Computed values

Task: estimate the r²SCAN+rVV10 result for the reaction O2 → O* + O* (dissociative adsorption) on bare Ru(0001) (1.01 nm² cell) (remark: this method missed its lab check on barriers; no saddle was found).
Answer: activation energy from the start of the reaction path 0.00 eV

Q: What does GGA-PBEsol give for the symmetric Σ17 (334) tilt boundary about [1-10] in rock-salt-structured MgO (remark: from thin grains and few k-points, so it can be tenths of an eV off)?
A: The calculated energy gap E_g is 3.36 eV.